Calculated properties

Mo₇W₅ (P2/m) by r²SCAN => density 13.98 g/cm³, energy above competing phases 6 meV/atom, cohesive energy 6.60 eV/atom, states at Fermi level 0.50 per eV per atom
N₂V₃ (P31m) by r²SCAN => density 6.18 g/cm³, energy above competing phases 74 meV/atom, cohesive energy 5.84 eV/atom, states at Fermi level 0.55 per eV per atom
ordered BeTe₀.₆Se₀.₄ (C2), temperature: 300 by Boltzmann equation in r²SCAN+rVV10 => mean lattice thermal conductivity at 300 K by the Boltzmann equation in r2SCAN 36.83 W/(m K), lattice thermal conductivity in its worst direction at 300 K by the Boltzmann equation in r2SCAN 35.78 W/(m K), ratio of the best direction's lattice thermal conductivity to the worst's at 300 K by the Boltzmann equation in r2SCAN 1.07, mean width of the phonons, as a share of their frequency, at 300 K by the Boltzmann equation in r2SCAN 0.26 %, share of the lattice thermal conductivity that is tunnelling between modes at 300 K by the Boltzmann equation in r2SCAN 0.26 %
S₃Y₂ (C2/m) by r²SCAN => lattice thermal conductivity along a at 300 K by the Boltzmann equation in r2SCAN 2.73 W/(m K), lattice thermal conductivity along b at 300 K by the Boltzmann equation in r2SCAN 5.33 W/(m K), lattice thermal conductivity along c at 300 K by the Boltzmann equation in r2SCAN 1.68 W/(m K), free path beyond which half of the heat is carried at 300 K by the Boltzmann equation in r2SCAN 20.9 nm, mean lattice thermal conductivity with one isotope of each element at 300 K by the Boltzmann equation in r2SCAN 3.14 W/(m K), share of the heat-carrying phonons' scattering that is by four-phonon collisions at 300 K by the Boltzmann equation in r2SCAN 6.1 %
YCoGa3Ge (Cmcm), (111) surface, no spin by r²SCAN => surface energy 1.21 J/m²
As₂Ni₅Sn (Immm) by the bands' velocities (r²SCAN, with PBEsol's spin-orbit correction) => plasma energy in r2SCAN 4.07 eV
H₃O₂ (C2/c), (441̄) facet by r²SCAN+rVV10 => ionization potential 6.66 eV
InNaS₂ (R3̄m) by r²SCAN => density 3.99 g/cm³, energy above competing phases -72 meV/atom, cohesive energy 3.45 eV/atom
O-form O₅P₂ by r²SCAN+rVV10 => net magnetic moment 0.00 μB per atom
Cu2ZnGeTe2S2 (C2) by HSE06 with spin-orbit coupling where it matters, over all directions => mean electron effective mass 0.23 electron masses
eta-Hf3N2 (R-3m) by r²SCAN => volume 13.8 Å³ per atom
GaHf₃N (Cmcm), (011) facet by r²SCAN => surface energy 2.13 J/m²
BaIn₂Te₄ (Cccm) by r²SCAN+rVV10 => formation energy -0.96 eV per atom
Ag₄YZn₂ (I4/mmm) by r²SCAN => density 8.55 g/cm³, energy above competing phases 46 meV/atom, cohesive energy 2.83 eV/atom, states at Fermi level 0.48 per eV per atom
AgBa₂InO₄ (P4/mmm) by AMSET without the carriers' screening of phonons (r²SCAN's bands fitted to HSE06's, with spin-orbit coupling) => share of polar phonons in the pure crystal's scattering of holes at 600 K 97 %, ratio of the best axis's peak power factor with holes at 600 K by AMSET to the worst axis's at that doping 105.5, peak power factor with holes at 600 K by AMSET along the best axis 3.3 μW/(cm K²), conductivity with 10¹⁹ holes per cm³ at 600 K by AMSET 8 S/cm, mobility with 10¹⁹ holes per cm³ at 600 K by AMSET 5 cm²/(V s)
NaSb₃Zn₄ (P6₃/mmc), (0001) facet by r²SCAN+rVV10 => work function 1.99 eV